| compound | theory | remark | log10 of the hole concentration in cm⁻³ | log10 of the number of compensating elementary charges per cm³ | dopant supersaturation [eV] |
|---|---|---|---|---|---|
| SnS grown in a hydrogen ambient (10^−2.5 bar, 700 °C, anion share 1) with K at a doping level of 10^20.1 cm⁻³ and given a post-growth anneal at 275 °C | VASP (PBEsol with hybrid band edges) | hydrogen from H2 or its compound with the anion, whichever gives it the lower chemical potential | 20.15 | 16.04 | 0.0190 |